Simulation summary

α-cristobalite SiO2(101) with 4.9 NH2 per nm², etch step (*O)SiF3 + HF(g) + HF(g) → *OH + HF(g) + SiF4(g) (HF breaking the last Si-O back bond, with a second HF as the proton's relay; once the site has reacted with 2 HF), 1.63 nm² cell
functional: r2SCAN+rVV10
remark: a proton is already shared or passed in the adsorbed state; other bonds change too; the surface is metastable, as it has a lower form
zero-point correction to the activation barrier (from the adsorbed state): -0.14 eV
zero-point correction to the co-adsorption energy of both molecules before reaction: 0.22 eV

hydroxylated α-Al$_2$O$_3$(0001), with 15.3 bridging OH per nm², reaction O-H* + PCl3 → O-PCl2* + HCl (first ligand exchange), 1.37 nm² cell
functional: r2SCAN+rVV10
zero-point correction to the activation barrier (from the adsorbed state): -0.05 eV
zero-point correction to the transition-state energy (relative to the separated reactants): -0.03 eV
zero-point correction to the adsorption energy before reaction: 0.02 eV
zero-point correction to the reaction energy (from the separated reactants to the separated products): -0.13 eV

monolayer MoSe2, etch step ClF3(g) → ClF2 (near the surface, with no covalent bond to it) + F (on 1 Se), where the ClF2 is held as an anion (ClF3 breaking its Cl-F bond), 1.51 nm² cell
functional: r2SCAN+rVV10
zero-point correction to the activation barrier (from the adsorbed state): -0.03 eV
zero-point correction to the transition-state energy (relative to the separated reactants): -0.03 eV
zero-point correction to the adsorption energy before reaction: 0 eV
zero-point correction to the reaction energy (from the separated reactants to the product): -0.02 eV

bare GaSb(110), etch step *SbH2 + *SbH → *Sb + SbH3(g) (SbH3 forming from SbH2 and a neighbouring SbH; once the site has reacted with 3 HBr), 1.58 nm² cell
functional: r2SCAN+rVV10
remark: the initial surface may have a lower form; the path doesn't form the gaseous product
zero-point correction to the activation barrier: -0.06 eV

bare bixbyite Y$_2$O$_3$(111) surface, ligand transfer O* + BF3 → O-BF2* + F*, which hands F to a top Y atom (originally bonded to 5 O), 1.94 nm² cell
functional: r2SCAN+rVV10
zero-point correction to the activation barrier (from the adsorbed state): -0.01 eV
zero-point correction to the transition-state energy (relative to the separated reactants): 0.01 eV
zero-point correction to the adsorption energy before reaction: 0.03 eV

α-AlF3(01-12) at its sixfold site, ligand transfer F* + SiHCl(CH3)2 → H* + SiFCl(CH3)2, which hands H to a top Al atom (originally bonded to 6 F), 1.92 nm² cell
functional: r2SCAN+rVV10
zero-point correction to the activation barrier (from the adsorbed state): -0.01 eV
zero-point correction to the transition-state energy (relative to the separated reactants): 0.04 eV
zero-point correction to the adsorption energy before reaction: 0.04 eV
zero-point correction to the reaction energy (from the separated reactants to the separated products): -0.01 eV

β-Si3N4(0001) with 6.0 NH2 and 6.0 NH per nm², reaction N-SiHCl2* + NH2 → N-SiCl2* + NH3 (hydrogen abstraction by a radical; following N-H* + SiHCl3 → N-SiHCl2* + HCl; the grafted Si is bonded to one NH of the surface), 1.50 nm² cell
functional: r2SCAN+rVV10
zero-point correction to the activation barrier (from the adsorbed state): -0.01 eV
zero-point correction to the transition-state energy (relative to the separated reactants): 0.03 eV
zero-point correction to the reaction energy (from the separated reactants to the separated products): 0.16 eV

otherwise unpassivated GaAs(110) surface, reaction H* + H* → H2(g) (recombinative desorption) at two top atoms that face each other across a trough (Ga-H and As-H), 1.35 nm² cell
functional: r2SCAN+rVV10
zero-point correction to the activation barrier: -0.10 eV
zero-point correction to the reaction energy (to the separated products): -0.11 eV

clean strained Si(001)-(2×1), ε$_∥$ = +3.0%, reaction In (adatom) + Si (top layer) → In (top layer) + Si (adatom) (an adatom's exchange into the top layer), 2.51 nm² cell
functional: r2SCAN+rVV10
remark: a bare dimer is flat rather than buckled in some state; a structure isn't fully relaxed; its electronic state is in doubt; on this stretched face a flat dimer may be lower
zero-point correction to the activation barrier: -0.02 eV

GaN(10-10), with one NH2 on each top Ga and one H on each top N, etch step *Ga + *NH2 + HF(g) + HF(g) → *Ga-F + HF(g) + NH3(g) (HF turning NH2 into NH3, with a second HF as the proton's relay), 0.99 nm² cell
functional: r2SCAN+rVV10
remark: the saddle covers only a later part of the step; the saddle covers only part of the step
zero-point correction to the activation barrier (from the start of the path): 0.02 eV
zero-point correction to the transition-state energy (relative to the separated reactants): 0.21 eV

4H-SiC(000$\bar{1}$):H (1 H per top C), etch step (*Si)3CH + NF2(g) → (*Si)3C• + NHF2(g) (NF2• taking H), 0.98 nm² cell
functional: r2SCAN+rVV10
remark: on the hexagonally stacked one of this polytype's two terraces
zero-point correction to the activation barrier (from the adsorbed state): -0.07 eV
zero-point correction to the transition-state energy (relative to the separated reactants): -0.07 eV
zero-point correction to the adsorption energy before reaction: 0 eV
zero-point correction to the reaction energy (from the separated reactants to the separated products): 0.06 eV

(2×1) Si(100) with H on every dimer atom, one each, etch step (*Si)2SiI2 + I(g) → (*Si)SiI3 + *Si• (I• breaking the Si-Si back bond; once the site has reacted with 1 HI), 1.18 nm² cell
functional: r2SCAN+rVV10
remark: a structure isn't fully relaxed; its electronic state is in doubt
zero-point correction to the activation barrier (from the adsorbed state): -0.01 eV

otherwise unpassivated InN(11$\bar{2}$0) surface, reaction H* + H* → H2(g) (recombinative desorption) at two bonded surface atoms (In-H and N-H), 1.40 nm² cell
functional: r2SCAN+rVV10
zero-point correction to the activation barrier: -0.13 eV
zero-point correction to the reaction energy (to the separated products): -0.19 eV

clean (2×2)-reconstructed InAs(111)B surface, reaction Si2H6(g) → SiH3* + SiH3* (dissociative adsorption) at two atoms of one trimer (bare As and bare As), 1.92 nm² cell
functional: r2SCAN+rVV10
zero-point correction to the activation barrier (from the adsorbed state): -0.03 eV
zero-point correction to the transition-state energy (relative to the separated reactants): 0.00 eV
zero-point correction to the adsorption energy before reaction: 0.03 eV
zero-point correction to the reaction energy (from the separated reactants to the product): 0.04 eV

GaF$_3$(01$\bar{1}$2) (6-fold coordinated site), ligand transfer F* + SiCl2(CH3)2 → Cl* + SiFCl(CH3)2, which hands Cl to a top Ga atom (originally bonded to 6 F), 2.01 nm² cell
functional: r2SCAN+rVV10
remark: the saddle may be that of another motion
zero-point correction to the activation barrier (from the adsorbed state): -0.02 eV
zero-point correction to the transition-state energy (relative to the separated reactants): 0.02 eV

clean (2×2)-reconstructed InP(111)A surface, reaction AsH2C(CH3)3(g) → AsHC(CH3)3* + H* (dissociative adsorption; AsHC(CH3)3 goes to the In atom and H to the P atom) at two bonded surface atoms (bare In and bare P), 1.80 nm² cell
functional: r2SCAN+rVV10
zero-point correction to the activation barrier (from the adsorbed state): -0.10 eV
zero-point correction to the transition-state energy (relative to the separated reactants): -0.09 eV
zero-point correction to the adsorption energy before reaction: 0.01 eV
zero-point correction to the reaction energy (from the separated reactants to the product): 0.00 eV

Ni(111) with 1.2 Cl per nm² on its terrace, etch step *NiCl + *Cl → NiCl2(g) (the Ni is an adatom, and takes Cl from the terrace), 0.83 nm² cell
functional: r2SCAN+rVV10
zero-point correction to the activation barrier: -0.02 eV

clean InSb (110), reaction GaCl3(g) → GaCl2* + Cl* (dissociative adsorption; GaCl2 goes to the Sb atom and Cl to the In atom) at two bonded surface atoms (bare In and bare Sb), 1.80 nm² cell
functional: r2SCAN+rVV10
zero-point correction to the activation barrier (from the adsorbed state): -0.01 eV
zero-point correction to the transition-state energy (relative to the separated reactants): 0.00 eV
zero-point correction to the adsorption energy before reaction: 0.01 eV
zero-point correction to the reaction energy (from the separated reactants to the product): 0.00 eV

clean, dimer-reconstructed Si$_{0.5}$Ge$_{0.5}$(100) with buckled dimers in a p(2×2) cell, etch step CHF3(g) → CHF2 (on 1 Ge) + F (on 1 Si) (CHF3 breaking its C-F bond), 1.22 nm² cell
functional: r2SCAN+rVV10
remark: one random arrangement of the alloy
zero-point correction to the activation barrier (from the adsorbed state): -0.04 eV
zero-point correction to the transition-state energy (relative to the separated reactants): -0.03 eV
zero-point correction to the adsorption energy before reaction: 0.01 eV
zero-point correction to the reaction energy (from the separated reactants to the product): -0.01 eV

hydrogen-terminated germanium (110) with one Ge-H bond per top-layer atom, etch step (*Ge)(*GeH)2GeH + CF2(g) → (*Ge)(*GeH)GeH-CF2-*GeH (CF2 inserting into the Ge-Ge chain bond), 1.36 nm² cell
functional: r2SCAN+rVV10
zero-point correction to the activation barrier (from the adsorbed state): 0.03 eV
zero-point correction to the transition-state energy (relative to the separated reactants): 0.05 eV
zero-point correction to the adsorption energy before reaction: 0.02 eV
zero-point correction to the reaction energy (from the separated reactants to the product): 0.11 eV

hydroxylated MgO(111), with 13.1 bridging OH per nm², reaction O-H* + Ti(NMe2)4 → O-Ti(NMe2)3* + HNMe2 (first ligand exchange), 0.91 nm² cell
functional: r2SCAN+rVV10
remark: crowded by its periodic images
zero-point correction to the activation barrier (from the adsorbed state): -0.11 eV
zero-point correction to the transition-state energy (relative to the separated reactants): -0.11 eV

chlorinated monoclinic HfO2(-111), with 9.2 Cl per nm², ligand transfer Cl* + HI → I* + HCl, which hands I to a top Hf atom (originally bonded to 4 O and 3 Cl), 1.31 nm² cell
functional: r2SCAN+rVV10
remark: includes the strain of a crowded layer; the saddle may be that of another motion
zero-point correction to the activation barrier (from the adsorbed state): 0.03 eV
zero-point correction to the transition-state energy (relative to the separated reactants): 0.06 eV